Simulation summary

Task: estimate the r²SCAN+rVV10 result for cubic Cs2KMoF6 in Fm-3m.
Answer: maximum atom-resolved spin moment 1.970 μ_B

Task: estimate the r²SCANh result for monoclinic Bi6O3GeS5 in Cm (large pair separation) (remark: doubtful: the moment doesn't fit the electron count, so bands are partly filled on this k-mesh).
Answer: total spin magnetic moment of the cell 1 μ_B and maximum atom-resolved spin moment 0.345 μ_B

Task: estimate the LDA result for the (1 0 1) tetragonal PdAuAl4 surface in P4/mmm (10.3 Å thin film) (remark: doubtful: it includes the strain energy of another functional's geometry).
Answer: γ_surf 1.3 J/m^2

Q: What does r²SCAN+D3(BJ)-ATM give for the (1 0 0) tetragonal Ca4Zn3In surface in I4/mmm (13.0 Å thin film)?
A: The γ_surf is 0.9 J/m^2.

Task: estimate the HSE result for the (3 1 1) palladium surface (3.5 Å thin film).
Answer: density of states N(E) averaged over approximately EF ± 0.2 eV 1.103 states/eV per atom

Q: What does LDA give for Ge substituting for Bi (site 2 of 2) in Y3BiO6 in R-3 (1 in 4)?
A: The total spin magnetic moment of the cell is 1 μ_B and the maximum atom-resolved spin moment is 0.422 μ_B.

Task: estimate the r²SCAN result for the (001) surface of InCrO3 in Pnma (7.7 Å film) (remark: not the ground state).
Answer: maximum atom-resolved spin moment 2.534 μ_B

Task: estimate the HSE result for a neutral N interstitial in Hf2TiPt9 in P4/mmm (24-atom cell, from the pure elements) (remark: doubtful: it includes the strain energy of another functional's geometry).
Answer: E_f 2.9 eV

Q: What does r²SCAN+SOC give for tetragonal MgSnP in P4/nmm (remark: doubtful: it includes the strain energy of another functional's geometry)?
A: The ΔEf is -0.4 eV/atom.

Q: What does LDA give for the (110) surface of ZnSiSb2 in I-42d (12.8 Å film)?
A: The electron affinity is 4.7 eV.

Task: estimate the LDA result for the (1 0 0) monoclinic Sr2Ag2Ge surface in C2/c (9.8 Å thin film) (remark: doubtful: it includes the strain energy of another functional's geometry).
Answer: γ_surf 0.8 J/m^2

Q: What does r²SCAN+D3(BJ) give for the (10-10) surface of SrCaGe in P-62m (20.8 Å film)?
A: The γ_surf is 0.9 J/m^2.